Calculations on a Zn atom (bonded to 4 O and 1 H; to 4 O without the defect; 1.79 Å from the defect) at interstitial H (charge -1; as H on metal; nearest metals Zn at 1.6 Å, Zn at 1.8 Å, Zn at 3.0 Å, Zn at 3.6 Å and Ga at 3.7 Å) in amorphous multicomponent oxide with In, Ga and Zn cations in a mole ratio of 3:1:2 with r²SCAN (remark: such values missed their lab check; a learned potential made the glass; usually not the lowest form at this charge; includes a lasting rearrangement of the glass) yield a QCC C_Q for Zn-67 of -23.4 MHz and an asymmetry η_Q of the quadrupole coupling tensor of 0.65.
With RPBE on r2SCAN+rVV10 geometries, we obtain for a ferroelectric o-phase (Pca21) Hf0.5Zr0.5O2 (001) layer between two grounded Ti-terminated TiN (111) contacts (8 cation planes thick, ordered alloy, rock-salt TiN strained to fit the film, abrupt single-domain model, polarization counted from cubic fluorite, with Pt in place of the metal of the electrode's first plane at its top interface, polarized toward the top interface) (remark: not checked against measurements; an electrode reconstructed; the reference film became distorted at an interface) a ΔSBH_n (top interface, relative to unmodified) of 2.25 eV.
With GGA-PBEsol, we obtain for the band of the Hf-N stretch of N bonded to two C and Hf (mixed with the rock of CH3 bonded to N; symmetric N-C stretch of CH3 bonded to N; 2 modes per cell) at the reacting site after the step S-H* + Hf(NMe2)4 → S-Hf(NMe2)3* + HNMe2 on Ge(100)-2×1 saturated with one SH and one H per dimer (SH groups aligned on one side of the row) (1.3 nm² cell) (remark: not checked against measurements; the product may have lower forms) an I_IR per cell (E ⊥ surface) of 2.9 km/mol.
Calculations on the recoil ejection of Cl from the surface of initially adsorbate-free Cu(111) slab with Cl added at an areal density of 18.2 nm⁻² (kick along the outward normal to the Cl atom, which has 2 Cl-Cu bonds to the surface and is outermost, 0.66 nm² cell at 0 K) with PBEsol on r2SCAN geometries (remark: the same calculation in r2SCAN missed its lab check on differences between elements' cohesive energies) yield an unrelaxed removal energy of neutral Cl (all atoms fixed) of 4.08 eV.
With PBEsol on r2SCAN+rVV10 geometries, we obtain for a tetragonal P4mm PbZr0.5Ti0.5O3(001) ferroelectric capacitor with Au(001) electrodes under short-circuit boundary conditions (16 cation planes thick, ending in (Zr,Ti)O2 below and PbO above, ordered alloy, fcc Au strained to fit the film, abrupt single-domain model) (remark: not checked against measurements; sensitive to the k-mesh; such voltages were far off in lab checks, mostly with the wrong sign) a top-minus-bottom electron barrier asymmetry at D = 0, expressed as a voltage of 0.33 V.
Calculations on the reaction Mg(SCH3)* + Cl* + CH3SH(g) → Mg(SCH3)2* + HCl(g) at a top Mg atom (originally bonded to 5 Cl) on MgCl2(10-14) (1.56 nm² cell) with rev-vdW-DF2//r2SCAN+rVV10 (remark: not checked against measurements) yield a reaction energy of the ligand uptake step of 0.65 eV.
Calculations on an F atom (bonded to C; F-C 1.34 Å; one of 3 alike) of intact adsorbed hexafluoroacetylacetone (enol) on clean a-InGaZnO4 slab (coverage 0.86 per nm²) with HSE06 ΔSCF on r2SCAN+rVV10 geometries (remark: not checked against measurements; one small patch, and a learned potential made the glass; at best metastable, as a reacted form is lower; a bond of the surface opens) yield a core-level F 1s binding-energy shift relative to F bonded to C in gaseous Hhfac, a mean over 3 such atoms of -0.94 eV.
With r2SCAN+rVV10, we obtain for the AlN (0001) face bearing H2O on one in four first-layer Al atoms and OH on all the others, once it has adsorbed 6.0 HF/nm² (1.00 nm² cell) (remark: a rebuilt layer, which a real surface needn't reach; the polar slab has an unscreened field; the starting surface has a lower form) a mean net atomic charge (Bader) before modification, surface N that gains 1 added H neighbours of -2.49 e, a Q_Bader (mean, after modification) of surface N bonded to 1 added H of -2.07 e, a starting mean length of the surviving N–Al back bonds at surface N to which 1 added H will be bonded of 1.883 Å and a mean interatomic distance along intact N–Al back bonds in the modified surface, for surface N binding 1 added H of 1.882 Å.